| crystal | system | theory | remark | result |
|---|---|---|---|---|
| bare β-Ga2O3(010) | etch step COF2(g) → COF (on 1 Ga and 1 O) + F (on 2 Ga), with the surface's Ga-O parted (COF2 breaking its C-F bond), 1.37 nm² cell | r2SCAN+rVV10 | the surface is metastable, as it has a lower form | vibrational zero-point correction to ΔE$_{ads}$ of the unreacted molecule 0.04 eV; ΔZPE of reaction, from isolated reactants to product 0.05 eV |
| silicon (100)-(2×1) with a single chlorine on each dimer atom | etch step (*Si)2(*SiCl)SiCl + Cl(g) → (*Si)2SiCl2 + *SiCl• (Cl• breaking the Si-Si dimer bond; biaxially strained by -2%), 1.14 nm² slab cell | r2SCAN+rVV10 | without the halogen atom's spin-orbit coupling | change in zero-point energy on adsorption, before reaction 0.01 eV; ΔZPE of reaction (separated reactants → product) 0.03 eV |
| bare Ge(100)-p(2×2), buckled-dimer reconstruction | reaction AlMe2(OiPr) → AlMe(OiPr)* + Me* (dissociative adsorption), in-plane supercell area 1.28 nm² | r2SCAN+rVV10 | - | zero-point vibrational contribution to ΔE$_{ads}$ in the pre-reaction state 0.01 eV; ΔZPE of reaction (separated reactants → product) 0.05 eV |